DFT results

crystal	space group	case	theory	remark	result
gas-phase dissociative electron attachment e⁻ + WCl5(OtBu) → WCl5⁻ + OtBu	-	-	PBE0-D3(BJ)//ωB97X-D3(BJ)	not checked against measurements	minimum energy thermochemically required for the reaction at 0 K -0.36 eV
W2C	#162	Fe interstitial	RPBE on r2SCAN geometries	not checked against measurements	heat of solution of Fe from bulk iron 3.17 eV